Computed values

The (10-14) surface of HfTaC2 (R-3m) was studied in DFT-r2SCAN (remark: on (10−14), N next to Hf, H to C), where its final-state energy for NH3 dissociation onto adjacent sites (r2SCAN) equals -0.36 eV.